a-InGaZnO4 at a low density of 4.75 g/cm³, O atom (neighbours Ga at 1.88 Å (which has 4 O), Ga at 2.03 Å (5 O), In at 2.22 Å (5 O), In at 2.27 Å (5 O)), undefected host, quenched structure no. 3, broadening width 1 eV, energies corrected to reproduce the experimental peak in ZnO / LAK with a full core hole on r2SCAN geometries (remark: such values missed their lab check; a learned potential made the glass) / O K-edge absorption onset at a cross section of 0.25 Mb: 532.03 eV / center of gravity of the O K-edge absorption from 528 to 548 eV: 538.84 eV / location of the 1st of 5 maxima in the O K-edge absorption cross-section: 534.0 eV / position of the 2nd of 5 oxygen K-edge absorption peaks: 535.6 eV / position of the 3rd of 5 oxygen K-edge X-ray absorption peaks: 538.6 eV / O K-edge NEXAFS peak position (4th of 5): 540.4 eV